Simulation summary

| Compound | System | Functional | Hirshfeld partial charge on each phosphorus atom [e] |
|---|---|---|---|
| gaseous P2 | name: diphosphorus | ωB97X-D3(BJ) | 0.00 |